Computed values

Calculations on the (11-20) surface of NaLi3Sr2Cd12 in P-6m2 with r2SCAN meta-GGA yield a surface energy of 0.65 J/m^2.

Calculations on the (041) face of intermetallic BaMg2Cu in Cmcm, No. 63 with r2SCAN meta-GGA yield a surface energy of 0.62 J/m^2.

Calculations on the (201) face of MnAlSbO5 in Pbam, No. 55 with r2SCAN+U yield a surface energy of 0.55 J/m^2.

With r2SCAN meta-GGA, we obtain for the (001) face of Sr2CuFeO3S in P4/nmm, No. 129 a surface energy of 0.75 J/m^2.

Calculations on the (33-1) face of mercury zinc telluride (Hg2ZnTe3) in Cc, No. 9 with r2SCAN+rVV10 yield a surface energy of 0.31 J/m^2.

With r2SCAN meta-GGA, we obtain for the (201) face of strontium tungsten oxide (SrW2O6) in Pnma, No. 62 a surface energy of 1.16 J/m^2.

With r2SCAN meta-GGA, we obtain for the (131) face of intermetallic RuGa2 in Fddd, No. 70 a surface energy of 1.68 J/m^2.

With r2SCAN meta-GGA, we obtain for the (100) face of intermetallic USn3 in Pm-3m, No. 221 a surface energy of 0.84 J/m^2.

With r2SCAN meta-GGA, we obtain for the (203) face of scandium zirconium nitride (Sc3ZrN3) in C2/m, No. 12 a surface energy of 1.60 J/m^2.

Calculations on the (100) face of α-niobium dioxide in I41/a, No. 88 with r2SCAN meta-GGA yield a surface energy of 1.03 J/m^2.

Calculations on the (100) face of pyrite-type MgSe2 with r2SCAN+rVV10 yield a surface energy of 0.52 J/m^2.

With r2SCAN meta-GGA, we obtain for the (01-15) face of sodium scandium selenide (NaSc3Se4) in R-3m, No. 166 (remark: perhaps lowered by a distortion) a surface energy of 0.53 J/m^2.

Calculations on the (20-1) surface of BaZr2O5 in C2/m with r2SCAN meta-GGA yield a surface energy of 0.99 J/m^2.

Calculations on the (010) face of intermetallic Sr2Cu5Al5 in Amm2, No. 38 with r2SCAN meta-GGA yield a surface energy of 1.07 J/m^2.

With r2SCAN+rVV10, we obtain for the (100) face of luzonite-type InGa3P4 a surface energy of 1.23 J/m^2.

Calculations on the (11-20) face of intermetallic HfZr2Co9 in R-3m, No. 166 with r2SCAN meta-GGA yield a surface energy of 2.31 J/m^2.

Calculations on the (110) face of barium yttrium magnesium oxide (BaY2MgO5) in Immm, No. 71 with r2SCAN meta-GGA yield a surface energy of 1.14 J/m^2.

Calculations on the (10-11) face of sodium calcium phosphide (NaCaP) in P-62m, No. 189 with r2SCAN meta-GGA yield a surface energy of 0.70 J/m^2.

With r2SCAN meta-GGA, we obtain for the (11-20) face of intermetallic Zr5CuBi3 in P63/mcm, No. 193 a surface energy of 1.23 J/m^2.

With r2SCAN+rVV10, we obtain for the (041) surface of Ca5Al2As6 in Pbam a surface energy of 0.90 J/m^2.

Calculations on the (211) face of yttrium silver antimonide (YAgSb) in F-43m, No. 216 with r2SCAN+rVV10 yield a surface energy of 0.66 J/m^2.

With r2SCAN meta-GGA, we obtain for the (112) face of SrCaFeTaO6 in P21, No. 4 a surface energy of 1.33 J/m^2.

Calculations on the (10-14) surface of Sc2PS in R-3m with r2SCAN meta-GGA yield a surface energy of 0.75 J/m^2.

With r2SCAN meta-GGA, we obtain for the (010) face of Sr2GeS4 in Ama2, No. 40 a surface energy of 0.51 J/m^2.

Calculations on the (011) surface of Ag3SnTe3 in P21/c with r2SCAN meta-GGA (remark: perhaps lowered by a distortion) yield a surface energy of 0.20 J/m^2.

Calculations on the (120) surface of Mg3CdO4 in Pmn21 with r2SCAN meta-GGA yield a surface energy of 1.32 J/m^2.

Calculations on the (100) face of intermetallic La12Ni6Pb in Im-3, No. 204 (NM calculation) with r2SCAN meta-GGA yield a surface energy of 0.88 J/m^2.

With r2SCAN meta-GGA, we obtain for the (301) face of intermetallic CaPr2Sn2 in P4/mbm, No. 127 a surface energy of 0.98 J/m^2.

Calculations on the (101) face of N2O (nitrous oxide) in Pnma, No. 62 with r2SCAN+rVV10 yield a surface energy of 0.09 J/m^2.

With r2SCAN meta-GGA, we obtain for the (013) face of zirconium cobalt phosphide (ZrCoP) in Pnma, No. 62 (NM calculation) a surface energy of 2.13 J/m^2.

Calculations on the (450) surface of P4S3 in Pnma with r2SCAN+rVV10 yield a surface energy of 0.16 J/m^2.

With r2SCAN meta-GGA, we obtain for the (01-12) face of chlormanganokalite (potassium hexachloromanganate(II)) a surface energy of 0.27 J/m^2.